Within HSE06@PBE, a 2D form of β-GaS (layer number N = 1) is found to have a valence band maximum below the vacuum level of 6.84 eV. Experiment gives GaS (P63/mmc) an ionisation energy of 6.5 eV.

Within LDA, the (010) surface of GaAl2P3 [Imm2] (5.8 Å film) is found to have a conduction band minimum below the vacuum level of 5.22 eV.

The (010) surface of LiSr2Ge3 [Pnnm] (5.9 Å film) was studied in PBEsol, where its electron work function equals 2.46 eV.

Within PBE+D3(BJ), β-GaSe [P6_3/mmc] is found to have an enthalpy of formation of -0.56 eV/atom. In the lab, GaSe (phase not stated) shows a formation enthalpy of -158.99 kJ/mol (298 K).

A sheet of BeCl2 [P-3m1] (4 layers) was studied in PBEsol+D3(BJ), where its conduction band minimum below the vacuum level equals 1.76 eV.

Within optB88-vdW, SnBiSbTe4 [R3m] is found to have a volume per atom of 34.1 Å^3/atom.

A neutral Cr-on-Nb antisite in NbW2CrP2 [P4mm] (24-atom cell, from the pure elements) was studied in MACE-MPA-0 (machine-learned potential), where its formation enthalpy equals 0.89 eV.

Within PBEsol, CsKMnH6(110) [F-43m] (film thickness 6.0 Å) is found to have a maximum site-projected spin moment of 2.947 μ_B.

Within PBE, Zr on the Ti site in TaTiCN [P4/mmm] (1/8 substitution) is found to have a density of states within about 0.4 eV of the Fermi energy of 0.356 states/eV per atom.

A neutral Sn vacancy in ordered Sn0.25Ge0.75 [R3m] (28-atom host supercell, Sn-rich regime) was studied in PET-MAD-S 1.6 (machine-learned potential), where its formation enthalpy equals 2.43 eV.

Within HSE06@PBE, N on the O site (site 2 of 3) in GeSi2O6 [C2] (4.17% N-doped) (remark: doubtful) is found to have a calculated maximum gap around the Fermi energy of 3.106 eV.

ordered Ga0.2Al0.8P [I-4m2] was studied in PBE (remark: doubtful), where its electron effective mass m* equals 0.35 m_e.

Within PBEsol, TiSi3C4(11-20) [P3m1] (film thickness 6.3 Å) is found to have a valence band maximum below the vacuum level of 4.98 eV.

Within HSEsol, ordered Sn0.25Si0.75(11-20) [R3m] (hydrogen-terminated film, 10.2 Å thick) is found to have a conduction band minimum below the vacuum level of 3.42 eV.

CsKSnCl6(110) [F-43m] (film thickness 14.9 Å) was studied in MACE-MPA-0 (machine-learned potential), where its surface energy per unit area equals 0.07 J/m^2.

Within PET-MAD-S 1.6 (machine-learned potential), the neutral As self-interstitial in lautite (CuAsS) (relative to the pure elements, supercell of 24 atoms) is found to have a formation enthalpy of 2.21 eV.

Within PBEsol, ordered ZnS0.75Se0.25(11-20) [P3m1] (film thickness 7.7 Å) is found to have a valence band maximum below the vacuum level of 6.07 eV.

The (001) surface of AgAl3 [C2/m] (14.9 Å film) was studied in vdW-DF-cx (remark: doubtful), where its density of states within about 0.2 eV of the Fermi energy equals 0.363 states/eV per atom.

W2MoSi6(001) [C222] (film thickness 19.9 Å) was studied in r2SCAN (remark: doubtful: it includes the strain energy of another functional's geometry), where its surface energy per unit area equals 2.12 J/m^2.

Within HSE06, the (11-20) surface of HgCdSTe [P3m1] (4.4 Å film) is found to have a calculated energy gap of 2.66 eV.

Within HSEsol, LaLuO2S [P3m1] (at a (0001) biaxial strain of +1.5%, indices referred to the ordered structure's axes) is found to have a calculated maximum gap around the Fermi energy of 3.666 eV and a calculated E_gap (HOMO-LUMO) of 3.666 eV.

B3N2P(100) [Imm2] (film thickness 6.9 Å) was studied in PET-OMat-S+D3(BJ) (machine-learned potential), where its surface energy per unit area equals 1.61 J/m^2.

A neutral P vacancy (site 3 of 7) in GaAl6P7 [Cm] (42-atom cell) was studied in PBEsol+D3 (remark: doubtful: the moment doesn't fit the electron count, so bands are partly filled on this k-mesh), where its total magnetization of the cell equals 0.667 μ_B and its maximum site-projected spin moment equals 0.042 μ_B.

Zn on the Li site (site 1 of 2) in Li2ScInO4 [I-4m2] (1/8 substitution) was studied in r2SCAN, where its calculated maximum gap around the Fermi energy equals 2.947 eV and its calculated E_gap (HOMO-LUMO) equals 0.000 eV.